DFT results

Task: estimate the HISS result for orthorhombic Al<sub>2</sub>NP (Pmn2<sub>1</sub>) (on the lattice of Ga2NP).
Answer: theoretical energy band gap 1.54 eV